Computed values

Calculations on a loss peak (mostly the O-H stretch of hydrogen-bonded OH bonded to In and Zn) in the infrared difference spectrum (after less before, reacting groups only, field normal to the surface, 20 cm-1 line width) of the step O-H* + AlMe3 → O-AlMe2* + CH4 on amorphous InGaZnO4 with 6.9 OH per nm² (1.2 nm² cell) with r²SCAN+rVV10 (remark: not checked against measurements; one small patch, and a learned potential made the glass; the product may have lower forms) yield an IR intensity loss per cell (equivalent single line of the same peak height) of 7.9 km/mol.

Calculations on a loss peak (mostly the symmetric C-H stretch of CH3 bonded to Si) in the infrared difference spectrum (after less before, reacting groups only, field normal to the surface, 20 cm-1 line width) of the step O-SiMe3* + SiH2Cl2 → O-SiH2Cl* + SiMe3Cl (earlier: SiMe3(NMe2) binds at O-H and loses NMe2 as HNMe2) on alpha-cristobalite SiO2 (101) surface carrying 4.9 × 10¹⁴ single silanols/cm² (1.6 nm² cell) with r²SCAN+rVV10 (remark: not checked against measurements; the product may have lower forms) yield an IR intensity loss per cell (equivalent single line of the same peak height) of 2.1 km/mol.

With r²SCAN+rVV10, we obtain for a loss peak (mostly the O-H stretch of hydrogen-bonded OH bonded to two Hf) in the infrared difference spectrum (after less before, reacting groups only, field normal to the surface, 20 cm-1 line width) of the step O-H* + MoO2Cl2 → O-MoO2Cl* + HCl on HfO2(001) (monoclinic, hydroxylated, 7.6 bridging OH/nm²) (1.1 nm² cell) (remark: not checked against measurements; the product may have lower forms) an IR intensity loss per cell (equivalent single line of the same peak height) of 11 km/mol.

Calculations on a loss peak (mostly the Ge-H stretch of GeH bonded to three Si) in the infrared difference spectrum (after less before, reacting groups only, field normal to the surface, 20 cm-1 line width) of the step H* + H* → H2(g) (at two top atoms that face each other across a trough (Ge-H and Ge-H)) on H-covered Si(110) (1.3 nm² cell) with r²SCAN+rVV10 (remark: not checked against measurements; the product may have lower forms) yield an IR intensity loss per cell (equivalent single line of the same peak height) of 31 km/mol.

With r²SCAN+rVV10, we obtain for a loss peak (mostly the C-H stretch of CH3 bonded to Ru and Si) in the infrared difference spectrum (after less before, reacting groups only, field normal to the surface, 20 cm-1 line width) of the step Cl* + SiMe3* → SiMe3Cl (earlier: SiMe3Cl dissociates at its bond to Cl) on bare (0001)-oriented Ru (1.0 nm² cell) (remark: not checked against measurements; the product may have lower forms) an IR intensity loss per cell (equivalent single line of the same peak height) of 5.0 km/mol.

With r²SCAN+rVV10, we obtain for a loss peak (mostly the umbrella of CH3 bonded to N) in the infrared difference spectrum (after less before, reacting groups only, field normal to the surface, 20 cm-1 line width) of the step NMe2* + H* → HNMe2 (earlier: HNMe2 dissociates at a bond to H) on bare Rh(111) (1.0 nm² cell) (remark: not checked against measurements; the product may have lower forms) an IR intensity loss per cell (equivalent single line of the same peak height) of 1.9 km/mol.